Calculated properties

A nanosheet of Cr4SO3Br4 was studied in LDA (remark: doubtful), where its ionization potential equals 5.3 eV.
Within PBEsol, a (10-10)-oriented surface of tantalum nitride (TaN) (space group P-62m) (film 16.5 angstroms in thickness) is found to have a work function of 4.4 eV. In the lab, TaN (phase not stated) shows a work function of 4.3 eV (film, approximate, gate metal).
A neutral O self-interstitial (O_i) in Y2TaNbO8 (space group C2) (24-atom simulation cell, with respect to the elemental phases) was studied in r²SCAN (remark: doubtful: it includes the strain energy of another functional's geometry), where its formation energy equals 1.7 eV.
Within optB88-vdW, Ta replacing Nb (TaNb) in NbMoS4 (space group P-6m2) (+3% biaxial strain in the (0001) plane, 1/4 doping) (remark: doubtful: it includes the strain energy of another functional's geometry) is found to have a substitution energy of 0.0 eV.
A neutral missing O atom (VO) (next to 1 Ge and 2 Sn) in Sn2GeSiO8 (space group C2/m) (36-atom simulation cell) was studied in LDA, where its mean outward shift of the defect site's first shell of neighbours equals -0.069 Å and its largest shift of a host atom equals 0.270 Å.
a (11-20)-oriented InAlNSb surface (space group P3m1) (film 5.8 angstroms in thickness) was studied in optB88-vdW, where its calculated band gap equals 0.0 eV.
Within optB86b-vdW, BiSbSe2Te (space group C2/m) (remark: doubtful: the gap is so narrow that the bands may be inverted) is found to have a hole mass (harmonic mean over directions) of 0.110 m_e.
Within PBE, a neutral missing Zn atom (VZn) in 2H-zinc sulfide (36-atom supercell, Zn-rich conditions) is found to have a formation energy of 4.0 eV.
Within PBEsol, a (001)-oriented Co2Ni3 surface (space group Immm) (film 18.4 angstroms in thickness) is found to have a net magnetic moment of 1.0 μB per atom.
a (11-20)-oriented CaCd2As2 surface (space group P-3m1) (film 4.5 angstroms in thickness) was studied in HSE06@PBE, where its calculated smallest direct gap equals 1.580 eV.
An Ir substitutional (IrPd) in face-centered cubic palladium (on 1 of 27 sublattice sites) was studied in LDA (remark: doubtful: it includes the strain energy of another functional's geometry), where its substitution energy equals 0.5 eV.
Within PBE, a (001)-oriented CsBSe3 surface (space group P2_1/c) (film 5.9 angstroms in thickness) (remark: doubtful: it includes the strain energy of another functional's geometry) is found to have a surface energy of 0.1 J/m².
Within PBEsol, a neutral missing Zr atom (VZr) (site 1 of 2) in ordered Hf0.25Zr0.75O2 (space group I-42m) (24-atom simulation cell, with respect to the elemental phases) (remark: doubtful: it includes the strain energy of another functional's geometry) is found to have a formation energy of 17.2 eV.
stannite copper cadmium germanium selenide (space group I-42m) was studied in LDA, where its calculated gap between filled and empty levels equals 0.000 eV.
a (010)-oriented InSn surface (space group C2/m) (film 5.1 angstroms in thickness) was studied in WC (remark: doubtful: it includes the strain energy of another functional's geometry), where its surface energy equals 0.5 J/m².
CoPt2NiSi4 (space group Pm) was studied in r²SCAN, where its lattice constant a equals 5.315 Å, its lattice constant b equals 3.422 Å and its lattice constant c equals 5.854 Å.